Computed values

| Formula | Space group | Case | Method | Ionization energy [eV] |
|---|---|---|---|---|
| Ga2HgSe2 | R-3m | (0001) slab, Hg termination above Se, from the bulk band edges | HSE06 | 5.69 |